DFT results

MnNi5 in #10 was studied in AM05, where its total magnetic moment per atom equals 1.0 μB/atom. NaPt2Se3 in #166 was studied in GGA-PBEsol, where its elastic tensor component C13 equals 20.48 GPa, its elastic tensor component C33 equals 34.26 GPa, its elastic tensor component C44 equals 6.16 GPa, its Poisson's ratio (Hill) equals 0.324, its polycrystalline P-wave velocity equals 2.600 km/s and its polycrystalline transverse sound velocity equals 1.327 km/s.